Sc3Co2Pd [No. 123] by r²SCAN+rVV10 => magnetic moment 0.16 μB/atom
K3NbSe2Te2 [No. 42] by HSE06 => lattice constant a 10.88 Å, lattice constant b 12.67 Å, lattice constant c 8.612 Å, density 3.485 g/cm³, mean distance to the nearest neighbour 2.809 Å, shortest distance between two atoms 2.368 Å
Au3TaSeS3 [No. 160] by PET-OMat-S (machine-learned potential) => transverse speed of sound in a polycrystal 1.432 km/s, elastic Debye temperature 156.8 K
Ge4Si11C [No. 8], neutral missing Si atom (VSi) (site 2 of 11), 32-atom cell, chemical potentials of the pure elements by HSE06 (remark: doubtful: it includes the strain energy of another functional's geometry) => formation energy 3.17 eV